Computed values

- Mn3Se6V (space group R-3, no. 148), -1.6% equibiaxial strain in (0001): r²SCAN density of states within about 0.2 eV of the Fermi level 0.496 states/eV per atom, spin polarisation near the Fermi level 100 %, largest spin moment on one atom 4.072 μB, energy relative to the unstrained cell 3.297 meV/atom, mean in-plane stress, positive in tension -1.591 GPa
- Co2MoPt3 (space group P-6m2, no. 187): PBEsol+SOC density of states within about 0.2 eV of the Fermi level 1.167 states/eV per atom, largest spin moment on one atom 1.874 μB, largest orbital moment on one atom, in size 0.081 μB
- Mn2NiPd3 (space group C2/m, no. 12), -2.4% axial strain in the [010] direction: DFT-LDA density of states within about 0.2 eV of the Fermi level 0.785 states/eV per atom, spin polarisation near the Fermi level -10.26 %, largest spin moment on one atom 3.601 μB
- AlCo3Ru3 (space group R3m, no. 160), -2.4% axial strain in the [0001] direction: GGA-PBEsol (remark: not the ground state) density of states within about 0.2 eV of the Fermi level 1.238 states/eV per atom, spin polarisation near the Fermi level -16.62 %, largest spin moment on one atom 1.528 μB, uniaxial stress, positive in tension -10.78 GPa